DFT (r2SCAN) predicts that Mg incorporated on the Hf sublattice next to Ti incorporated on the Hf sublattice (Mg(Hf)–Ti(Hf)) in m-hafnium oxide (charge state 0) has a QTAIM charge of a single O atom 1.2 Å away from the defect centre of -1.30 e, a QTAIM charge of a single O atom 1.9 Å away from the defect centre of -0.73 e, a QTAIM charge of a single O atom 2.3 Å away from the defect centre of -1.25 e, a QTAIM charge of a single O atom 2.6 Å away from the defect centre of -1.38 e, a Bader charge of one O atom 2.9 Å from the defect center (lower value of the 2 types at that distance) of -1.33 e and a Bader charge on a single O atom at 2.9 Å from the defect centre, the higher of 2 distinct values there of -1.25 e.